First-principles data

formula  case  functional  remark  Bader charge of Ta (ground state) [e]  Bader charge of Ta (with the core hole, counting its charge) [e]
bare Ta(110)  surface Ta atom (bonded to 10 Ta, and to As of the adsorbate; 0.1 Å above the adsorbate-free surface's top heavy atom) beside reacted AsH3 (split into As (on Ta) and 3 × H (on Ta)), coverage 0.81 per nm²  r2SCAN on r2SCAN+rVV10 geometries  other products may be lower  0.14  -0.57
bare cubic TaN(100), distorted  surface Ta atom (bonded to 5 N and H, and to C of the adsorbate; 0.6 Å below the adsorbate-free surface's top heavy atom) beside intact adsorbed AlMe2(OiPr), coverage 0.65 per nm²  r2SCAN on r2SCAN+rVV10 geometries  the thin slab distorts; the surface is metastable, as it has a lower form  1.71  1.20